First-principles data

tantalum monoarsenide (TaAs) (I4₁md) / r2SCAN meta-GGA / formation energy per atom -0.64 eV atom⁻¹
PbF2 (P41212) / r2SCAN meta-GGA / formation energy per atom -2.51 eV atom⁻¹ [experimental value: PbF2 (phase not stated): formation enthalpy = -664 kJ/mol (298 K)]
Mn6RhAl (Amm2) / r2SCAN meta-GGA / formation energy per atom -0.23 eV atom⁻¹
Ti₁₂Cr₁₂C₅ (F4̄3m) / r2SCAN meta-GGA / formation energy per atom -0.23 eV atom⁻¹
TaMo₂C₂ (P6₃cm) / r2SCAN meta-GGA / formation energy per atom -0.33 eV atom⁻¹
Nb₂FeCo (Cm) / r2SCAN meta-GGA / formation energy per atom -0.05 eV atom⁻¹
LiZn₂FeS₄ (Pmc2₁) / r2SCAN meta-GGA / formation energy per atom -0.90 eV atom⁻¹
RhOCl (P6₃mc) / r2SCAN meta-GGA / formation energy per atom -0.60 eV atom⁻¹
Hf2Mo2N (R-3m) / r2SCAN meta-GGA / formation energy per atom -0.55 eV atom⁻¹
Sc₂₄Ru₁₂Cd₅Zn₇ (P4mm) / r²SCAN+rVV10 / formation energy per atom -0.52 eV atom⁻¹
RuIrTeO₆ (P2₁) / r²SCAN+rVV10 / formation energy per atom -1.08 eV atom⁻¹
Ru₂IrO₇ (P2₁/c) / r²SCAN+rVV10 / formation energy per atom -1.02 eV atom⁻¹
Mn₂IrAl (I4̄m2) / r2SCAN meta-GGA / formation energy per atom -0.58 eV atom⁻¹
MgAl₃O (P3m1), NM calculation / r2SCAN meta-GGA / formation energy per atom -1.11 eV atom⁻¹
Ta₂Ni₈Cu₂Zn₅Al₃ (P4/mmm) / r2SCAN meta-GGA / formation energy per atom -0.34 eV atom⁻¹
SrHgSn (P6₃mc) / r²SCAN+rVV10 / formation energy per atom -0.67 eV atom⁻¹
Sr₆C (C2/m) / r2SCAN meta-GGA / formation energy per atom -0.01 eV atom⁻¹
Ta2Se5 (P21/m), no spin / r²SCAN+rVV10 / formation energy per atom -0.82 eV atom⁻¹
GdBeC₂ (P4₂/mbc) / r2SCAN meta-GGA / formation energy per atom -0.18 eV atom⁻¹
Na₇NbO₆ (P2₁3) / r2SCAN meta-GGA / formation energy per atom -1.92 eV atom⁻¹
BaZnW₂Te₆ (P2) / r2SCAN meta-GGA / formation energy per atom -0.54 eV atom⁻¹
Zr2Ir3Pt3 (Pmmm) / GGA-PBEsol / formation energy per atom -0.89 eV atom⁻¹
Co₂Te₃ (P6₃/mcm) / r²SCAN+rVV10 / formation energy per atom -0.06 eV atom⁻¹
Pd3Se4 (Fd-3m) / r2SCAN meta-GGA / formation energy per atom -0.33 eV atom⁻¹
Sb₅B₂₄O₂N₂₂Br₆F (P1) / r²SCAN+rVV10 / formation energy per atom -1.31 eV atom⁻¹
MoNi3As3 (C2/m) / r²SCAN+rVV10 / formation energy per atom -0.27 eV atom⁻¹
Ba2OsC2 (P-3m1) / r2SCAN meta-GGA / formation energy per atom 0.03 eV atom⁻¹
TlPr₂MnTe₅ (Pbam) / r2SCAN meta-GGA / formation energy per atom -1.14 eV atom⁻¹
magnesium monosulfide (MgS) (P6₃/m) / r2SCAN meta-GGA / formation energy per atom -1.44 eV atom⁻¹ [experimental value: MgS (Fm-3m): formation enthalpy = -347 kJ/mol (298 K)]
LiPd₇ (Fm3̄m) / r2SCAN meta-GGA / formation energy per atom -0.16 eV atom⁻¹
Li₈V₅S₁₄ (P2₁/m) / r2SCAN meta-GGA / formation energy per atom -1.22 eV atom⁻¹
K2Na3B3 (P-1) / r2SCAN meta-GGA / formation energy per atom 0.04 eV atom⁻¹